Simulation summary

HSE06 run on V_O filled by one H in amorphous InGaZnO4 (cooling rate = 270 K/ps), mean over 3 sites with 2 In + 1 Ga + 1 Zn around the site (remark: a learned potential made the glass; not checked against measurements; leaves out levels buried in the valence band; some of its traps are shallow in r2SCAN, and may ionise in a larger cell) finished: E_KS − E_CBM for the filled defect level, q = -1 = -0.96 eV
r2SCAN+rVV10 run on hydroxylated (101) face of α-cristobalite SiO2 with 4.9 OH nm⁻² present as single silanols, gain peak (mostly the umbrella of CH3 bonded to C) in the infrared difference spectrum (after less before, reacting groups only, field normal to the surface, 20 cm-1 line width) of the step O-H* + Mo(NtBu)2(NMe2)2 → O-Mo(NtBu)2(NMe2)* + HNMe2, computational cell 1.6 nm² in area (remark: not checked against measurements; the product may have lower forms) finished: height-matched single-line IR intensity gained per simulation cell = 12 km/mol